First-principles data

DFT-PBE predicts that MnTiV (space group Imma) has a ΔEf of -0.24 eV atom⁻¹.

PBE+D3(BJ) gives ordered W₀.₅Mo₀.₅Se₂ (space group P-6m2) ((0001) in-plane biaxial strain of +2.4%, no out-of-plane cell relaxation) a mean distance to the closest neighbouring atom of 2.549 Å, a minimum first-shell distance around W of 2.552 Å and a distance from tungsten to the furthest atom in its first coordination sphere of 2.552 Å.

DFT-PBE predicts that AgAsI₆K₂ (space group Fm-3m) (at 2 GPa) (remark: doubtful: the gap is so narrow that the bands may be crossed or inverted) has a calculated min. direct gap of 1.103 eV.

PBE+D3(BJ) predicts that BrFe₂P (space group P4mm) (opposite spins on successive (001) layers) has a near-Fermi-level density of states (DOS, window half-width ≈ 0.4 eV) of 0.748 states/eV per atom, a maximum atom-resolved spin moment of 2.164 μ_B and an E − EFM (reference started ferromagnetic) of 17.00 meV per Fe atom.

DFT-PBE predicts that GeSiO4 (space group P21/c) (-0.5% uniaxial strain along [100]) has a cell volume per atom of 8.8 A^3/atom.

DFT-PBEsol predicts that O₄TaV (space group Cmmm) (lattice fixed to that of TaNbO₄) has a magnetic moment of 0.30 μB per atom.

DFT-r2SCAN gives ordered Si₀.₅Ge₀.₅ (space group Cm) a bulk modulus K of 86 GPa.

DFT-r2SCAN gives Ti2MoVSi4 (space group Pmmm) a near-Fermi-level density of states (DOS, window half-width ≈ 0.2 eV) of 0.550 states/eV per atom.

HSE06@PBE predicts that Ag₂GeS₄Zn (space group I-4) (-0.75% (001) biaxial strain) has a calculated min. direct gap of 2.088 eV. Experimentally, unstrained Ag2GeS4Zn (tetragonal, I-42m) has a band gap of 2.5 eV.

Stillinger-Weber (force field) predicts that HgZnS2 (space group R3m) (+3% biaxial strain in the (0001) plane, other dimensions held) has a lowest optical phonon frequency at Γ (imaginary shown as negative) of 61.63 1/cm.

PBE+D3(BJ) gives Be3CS (space group P3m1) (-2.4% biaxial strain in the (0001) plane) (remark: doubtful) a perpendicular strain ε⊥ along the (0001) normal of -0.775 %.

MEAM (force field) gives Fe₂MnNi₉ (space group P4/mmm) (+2.25% (001) biaxial strain) an energy difference ΔE with respect to the unstrained lattice of 8.678 meV atom⁻¹ and a mean in-plane stress σ∥ (positive = tensile) of 5.301 GPa.

PET-MAD-S 1.6 (machine-learned potential) predicts that 18H-CSi (-1% (11-20) biaxial strain) has an energy difference ΔE with respect to the unstrained lattice of 3.302 meV atom⁻¹ and a mean in-plane stress σ∥ (positive = tensile) of -5.169 GPa.

PET-OMAD-S (machine-learned potential) predicts that MgGeSi (space group R3m) has a ΔEf of -0.04 eV atom⁻¹.

DFT-PBE gives Co₂TaTi (space group P4/mmm) (+1.2% shear deformation between [001] and [110]) a magnetic moment of 0.00 μB per atom.

DFT-PBEsol predicts that SnSiS2Se2 (space group C2) has a cell volume per atom of 26.4 A^3/atom.